First-principles data

HSEsol run on Pd2 S2 Se1 Te1 (space group #7) (remark: doubtful: it includes the strain energy of another functional's geometry) finished: energy of mixing from PdSeS and PdTeS in the Pca21 structure = -7.425 meV/atom
PBEsol run on Pd4 S4 Se1 Te3 (space group #1) (remark: doubtful: the cell and its end members may not have kept one structure) finished: energy of mixing from PdSeS and PdTeS in the Pca21 structure = 4.808 meV/atom
HSEsol run on Pd4 S4 Se3 Te1 (space group #1) (remark: doubtful: it includes the strain energy of another functional's geometry) finished: energy of mixing from PdSeS and PdTeS in the Pca21 structure = -3.429 meV/atom